Calculated properties

cubic Mg$_2$RhAg (space group Fm$\bar{3}$m, #225) was studied in DFT (PBEsol), where its calculated band gap E$_g$ equals 0.00 eV. cubic PtAsP (space group P2$_1$3, #198) (temperature: 300) was studied in Boltzmann equation in r²SCAN, where its κ$_l$,avg at T = 300 K (r²SCAN) equals 45.2 W/(m·K), its lattice thermal conductivity along the least conductive direction at 300 K (BTE, r2SCAN) equals 45.23 W/(m·K), its lattice thermal conductivity anisotropy ratio κ$_{max}$/κ$_{min}$ at 300 K (BTE, r2SCAN) equals 1.00, its mean ratio of phonon line width to phonon frequency at 300 K (DFT-BTE, r2SCAN) equals 0.17 % and its relative coherence contribution to the lattice thermal conductivity at 300 K (BTE, r2SCAN) equals 0.10 %. Within r²SCAN+U, monoclinic LuCu$_6$Ta$_7$O$_{22}$ (space group C2, #5) is found to have a heat of formation of -2.57 eV atom⁻¹. Within r2SCAN meta-GGA, cubic Sc$_6$Fe$_{16}$Ga$_7$Si (space group Fm$\bar{3}$m, #225) is found to have a calculated band gap E$_g$ of 0.00 eV. Within Boltzmann equation in r²SCAN+U, hexagonal WO$_3$ (space group P6, #168) (temperature: 300) is found to have a Tr(κ$_{ph}$)/3 at 300 K from the phonon Boltzmann equation at the r2SCAN+U level of 5.00 W/(m·K), a lattice thermal conductivity along the least conductive direction at 300 K (r2SCAN+U) of 2.79 W/(m·K), a κ$_L$,max/κ$_L$,min (r2SCAN+U, 300 K) of 3.4, an average frequency-normalised phonon broadening at 300 K at the r2SCAN+U level of 1.9 % and a relative contribution of phonon coherences to the lattice thermal conductivity at 300 K (BTE, r2SCAN+U) of 16.41 %. orthorhombic Ba$_2$CdAsP (space group Cmc2$_1$, #36) was studied in r²SCAN+rVV10, where its shear elastic modulus equals 25 GPa and its Young's modulus equals 62 GPa. Within r2SCAN meta-GGA, the (20$\bar{2}$5) surface of rhombohedral Ca$_2$Pd$_3$Zn (space group R$\bar{3}$m, #166) is found to have an E$_{surf}$ of 1.07 J m-2. BeAlAsSe (space group R3m) (temperature: 300, grain: 20) was studied in r²SCAN+rVV10, where its maximum directional lattice thermal conductivity at 300 K from the Boltzmann transport equation with r2SCAN equals 45.34 W/(m·K), its isotopically pure average lattice thermal conductivity at 300 K (r2SCAN, BTE) equals 48.16 W/(m·K), its four-phonon contribution to the total scattering rate of heat-carrying phonons at 300 K (BTE, r2SCAN) equals 9.1 %, its thermal-conductivity-weighted median phonon mean free path at 300 K from r2SCAN BTE calculations equals 133.1 nm, its κ$_{ph}$,a (300 K, r2SCAN BTE) equals 42.98 W/(m·K) and its κ$_L$ along b at 300 K (r2SCAN, phonon BTE) equals 42.98 W/(m·K). cubic Nd$_2$CdTe$_4$ (space group Fd$\bar{3}$m, #227) was studied in r²SCAN+rVV10 (remark: 4f moments left out), where its total magnetic moment per atom equals 0.00 Bohr magnetons per atom. Within DFT (PBEsol), trigonal V$_2$Au$_3$N (space group P$\bar{3}$m1, #164) is found to have a square-wire resistivity ρ (w = 8 nm, T = 300 K) of 18.6 μΩ cm. Within TASK, hexagonal Sc$_2$Al$_4$C$_3$O$_3$ (space group P$\bar{6}$m2, #187) is found to have a calculated band gap E$_g$ of 2.20 eV. Within r²SCAN with independent particles and HSE06's gap, Ga4Se3 (space group Pnnm) is found to have a variation of the optical absorption onset with polarisation of 0.71 eV, an independent-particle electronic dielectric constant of 12.76, a photovoltaic efficiency limit for an absorber thickness of 500 nm of 23.2 % and an α at λ = 589 nm of 16.58 per μm. LiIn3GaP3TeS (space group P2) was studied in r²SCAN+rVV10, where its κ$_{ph}$,a (300 K, r2SCAN BTE) equals 10.80 W/(m·K), its κ$_L$ along b at 300 K (r2SCAN, phonon BTE) equals 9.85 W/(m·K), its c-axis κ$_{lat}$ at 300 K from first-principles Boltzmann transport (r²SCAN) equals 4.00 W/(m·K), its thermal-conductivity-weighted median phonon mean free path at 300 K from r2SCAN BTE calculations equals 140.4 nm, its isotopically pure average lattice thermal conductivity at 300 K (r2SCAN, BTE) equals 8.42 W/(m·K) and its four-phonon contribution to the total scattering rate of heat-carrying phonons at 300 K (BTE, r2SCAN) equals 15.5 %. Ni2Be2Si (space group P-4c2) was studied in r2SCAN meta-GGA, where its V/N equals 10.5 Å³/atom. Within r2SCAN meta-GGA, rhombohedral Au$_4$Be$_3$ (space group R$\bar{3}$m, #166) is found to have a heat of formation of -0.10 eV atom⁻¹. Within r2SCAN meta-GGA, rhombohedral YNbN$_2$ (space group R$\bar{3}$m, #166) is found to have a bulk modulus B of 242 GPa.